Computed values

- GaCo4Hf3 (P4/mmm, No. 123): PBEsol+DMFT largest lasting moment of a d shell in the paramagnet 0.332 μB, largest instantaneous moment of a d shell 1.449 μB, mass enhancement of the quasiparticles 1.517
- Sc2NiAl3 (R-3m): PBEsol+DMFT largest lasting moment of a d shell in the paramagnet 0.062 μB, largest instantaneous moment of a d shell 0.994 μB, mass enhancement of the quasiparticles 1.056
- Co4Mn3Ge (P4/mmm, No. 123): PBEsol+DMFT largest lasting moment of a d shell in the paramagnet 3.437 μB, largest instantaneous moment of a d shell 3.622 μB
- NiCo4Rh3 (Pm, No. 6): PBEsol+DMFT largest lasting moment of a d shell in the paramagnet 0.927 μB, largest instantaneous moment of a d shell 1.706 μB, mass enhancement of the quasiparticles 2.103
- FeNi (R-3m, No. 166): PBEsol+DMFT largest lasting moment of a d shell in the paramagnet 2.009 μB, largest instantaneous moment of a d shell 2.479 μB
- gupeiite (Fe3Si), +1.2% uniaxial strain along [001]: PBEsol+DMFT largest lasting moment of a d shell in the paramagnet 2.295 μB, largest instantaneous moment of a d shell 2.574 μB
- NbW2S6 (P-6m2, No. 187): PBEsol+DMFT largest lasting moment of a d shell in the paramagnet 0.200 μB, largest instantaneous moment of a d shell 1.689 μB, mass enhancement of the quasiparticles 1.117
- Sn4VTe10 (P-3m1, No. 164), -1% uniaxial strain along [11-20]: PBEsol+DMFT largest lasting moment of a d shell in the paramagnet 2.519 μB, largest instantaneous moment of a d shell 2.834 μB
- A15 Fe: PBEsol+DMFT largest lasting moment of a d shell in the paramagnet 1.859 μB, largest instantaneous moment of a d shell 2.411 μB
- AlB2-type NbB2 (P6/mmm, No. 191): PBEsol+DMFT largest lasting moment of a d shell in the paramagnet 0.081 μB, largest instantaneous moment of a d shell 1.678 μB, mass enhancement of the quasiparticles 1.062
- PbRh2Cr (I4/mmm, No. 139), on the lattice of CrRh2Sn: PBEsol+DMFT largest lasting moment of a d shell in the paramagnet 3.339 μB, largest instantaneous moment of a d shell 3.608 μB
- SnFe2 (P-3m1, No. 164): PBEsol+DMFT largest lasting moment of a d shell in the paramagnet 2.448 μB, largest instantaneous moment of a d shell 2.666 μB